First-principles data

gaseous PMe2(NEt2), name: (diethylamino)dimethylphosphine by G0W0@ωB97X-D3(BJ)//ωB97X-D3(BJ) → binding energy of the occupied level numbered 7 from the HOMO, degenerate sets counted once 13.3 eV, binding energy of the occupied level numbered 8 from the HOMO, degenerate sets counted once 13.8 eV, binding energy of the occupied level numbered 9 from the HOMO, degenerate sets counted once 14.2 eV, binding energy of the occupied level numbered 10 from the HOMO, degenerate sets counted once 14.6 eV, binding energy of the occupied level numbered 11 from the HOMO, degenerate sets counted once 15.0 eV, binding energy of the occupied level numbered 12 from the HOMO, degenerate sets counted once 16.1 eV
gaseous CHCl2I, name: dichloroiodomethane by G0W0@ωB97X-D3(BJ)//ωB97X-D3(BJ) → binding energy of the occupied level numbered 7 from the HOMO, degenerate sets counted once 16.7 eV
gaseous InF(NH2), name: amidofluoroindium by G0W0@ωB97X-D3(BJ)//ωB97X-D3(BJ) (remark: not checked against measurements) → binding energy of the occupied level numbered 7 from the HOMO, degenerate sets counted once 14.4 eV, binding energy of the occupied level numbered 8 from the HOMO, degenerate sets counted once 14.9 eV, binding energy of the occupied level numbered 9 from the HOMO, degenerate sets counted once 16.3 eV, binding energy of the occupied level numbered 10 from the HOMO, degenerate sets counted once 24.7 eV, binding energy of the occupied level numbered 11 from the HOMO, degenerate sets counted once 25.2 eV, binding energy of the occupied level numbered 12 from the HOMO, degenerate sets counted once 26.6 eV
gaseous RuH(CO)2, name: dicarbonylhydridoruthenium by G0W0@ωB97X-D3(BJ)//ωB97X-D3(BJ) (remark: not checked against measurements) → binding energy of the occupied level numbered 7 from the HOMO, degenerate sets counted once 11.5 eV, binding energy of the occupied level numbered 8 from the HOMO, degenerate sets counted once 14.1 eV, binding energy of the occupied level numbered 9 from the HOMO, degenerate sets counted once 15.9 eV, binding energy of the occupied level numbered 10 from the HOMO, degenerate sets counted once 16.2 eV, binding energy of the occupied level numbered 11 from the HOMO, degenerate sets counted once 18.9 eV, binding energy of the occupied level numbered 12 from the HOMO, degenerate sets counted once 19.0 eV